am-InGaZnO4, Ga atom (bonded to 4 O; 3.27 Å from the defect) at an O vacancy holding one H (charge +1; as H on metal; the missing O was bonded to 3 In and 1 Ga; nearest metals Ga at 1.9 Å, In at 2.2 Å, In at 2.4 Å, In at 2.6 Å and Ga at 3.6 Å) by HSE06 on r2SCAN geometries (remark: such values missed their lab check; a learned potential made the glass) => ⁷¹Ga quadrupolar coupling constant C_Q 13.0 MHz